{"compound": "C-type Y2O3", "system": "(H_i–H_i) defect complex, charge +1, spin 1/2, about C1 symmetry, nucleus: Y with 6 O at 2.28 to 2.30 Å and 1 H at 2.44 Å, 2.44 Å from the atom with the most spin", "method": "HSE06", "remark": "this charge is never the stable one; the isotropic part lacks core polarization", "⁸⁹Y principal hyperfine coupling constant (smallest in magnitude) [MHz]": 8.36, "⁸⁹Y HFC principal value (middle in magnitude) [MHz]": 9.17, "⁸⁹Y principal hyperfine coupling constant (largest in magnitude) [MHz]": 9.21}
{"compound": "HfZrO4", "space_group": "Pc", "system": "Ga on Hf's site next to Y on Zr's site, polar orthorhombic phase, Hf and Zr in alternate (001) planes, charge -1, spin 1/2, about C1 symmetry, nucleus: Y with 8 O at 2.13 to 3.05 Å, part of the defect, 2.42 Å from the atom with the most spin", "method": "HSE06", "remark": "this charge is never the stable one; the isotropic part lacks core polarization", "⁸⁹Y principal hyperfine coupling constant (smallest in magnitude) [MHz]": 0.49, "⁸⁹Y HFC principal value (middle in magnitude) [MHz]": 1.90, "⁸⁹Y principal hyperfine coupling constant (largest in magnitude) [MHz]": 2.03}
{"compound": "wurtzite AlN", "space_group": "P63mc", "system": "Y on Al's site, charge +1, spin 1/2, about Cs symmetry, nucleus: Y with 5 N at 2.14 to 2.84 Å, part of the defect, 2.21 Å from the atom with the most spin", "method": "HSE06", "remark": "the isotropic part lacks core polarization", "⁸⁹Y principal hyperfine coupling constant (smallest in magnitude) [MHz]": 0.75, "⁸⁹Y HFC principal value (middle in magnitude) [MHz]": 1.45, "⁸⁹Y principal hyperfine coupling constant (largest in magnitude) [MHz]": -41.1}